Simulation summary

SrCu₂GeP in I4mm / r2SCAN meta-GGA / single-crystal elastic constant C11 163 GPa / single-crystal elastic constant C12 41.4 GPa / single-crystal elastic constant C13 54.0 GPa / single-crystal elastic constant C33 150 GPa / single-crystal elastic constant C44 71.1 GPa / single-crystal elastic constant C66 44.3 GPa
CuV₂Te₂O₁₀ in P-1 / r2SCAN meta-GGA / single-crystal elastic constant C11 124 GPa / single-crystal elastic constant C12 23.0 GPa / single-crystal elastic constant C13 41.9 GPa / single-crystal elastic constant C22 103 GPa / single-crystal elastic constant C23 44.0 GPa / single-crystal elastic constant C33 187 GPa
Co₃Ni₄Pd in C2/m / r2SCAN meta-GGA / single-crystal elastic constant C46 -11.6 GPa
Sc₄RhAu₃ in Pmmm / r2SCAN meta-GGA / single-crystal elastic constant C44 25.5 GPa / single-crystal elastic constant C55 50.6 GPa / single-crystal elastic constant C66 52.0 GPa
Y₂CF in P2/m / r2SCAN meta-GGA / single-crystal elastic constant C46 7.9 GPa
CaPt₂GaSi in P4/nmm / r2SCAN meta-GGA / single-crystal elastic constant C11 157 GPa / single-crystal elastic constant C12 88.2 GPa / single-crystal elastic constant C13 123 GPa / single-crystal elastic constant C33 184 GPa / single-crystal elastic constant C44 47.1 GPa / single-crystal elastic constant C66 1.6 GPa
BiAu₃O₆ in C2/m / r2SCAN meta-GGA / single-crystal elastic constant C46 29.4 GPa
NaMnFe₂(PO₄)₃ in C2/c / r2SCAN+U / single-crystal elastic constant C44 53.8 GPa / single-crystal elastic constant C55 61.0 GPa / single-crystal elastic constant C66 36.5 GPa / single-crystal elastic constant C15 -1.1 GPa / single-crystal elastic constant C25 -0.4 GPa / single-crystal elastic constant C35 -19.7 GPa
BaNb₂O₃(AsO₄)₂ in R-3m / r2SCAN meta-GGA / single-crystal elastic constant C11 186 GPa / single-crystal elastic constant C12 79.2 GPa / single-crystal elastic constant C13 39.1 GPa / single-crystal elastic constant C33 96.2 GPa / single-crystal elastic constant C44 46.8 GPa / single-crystal elastic constant C14 12.9 GPa
LuNi₄B in P6/mmm / r2SCAN meta-GGA / single-crystal elastic constant C11 294 GPa / single-crystal elastic constant C12 112 GPa / single-crystal elastic constant C13 126 GPa / single-crystal elastic constant C33 337 GPa / single-crystal elastic constant C44 78.4 GPa
Y₃Pt₂AuZn₃ in P-62m / r2SCAN meta-GGA / single-crystal elastic constant C11 149 GPa / single-crystal elastic constant C12 78.5 GPa / single-crystal elastic constant C13 90.7 GPa / single-crystal elastic constant C33 134 GPa / single-crystal elastic constant C44 41.3 GPa
FePd2Au3 in P-1 / r2SCAN meta-GGA / single-crystal elastic constant C11 233 GPa / single-crystal elastic constant C12 127 GPa / single-crystal elastic constant C13 129 GPa / single-crystal elastic constant C22 226 GPa / single-crystal elastic constant C23 147 GPa / single-crystal elastic constant C33 217 GPa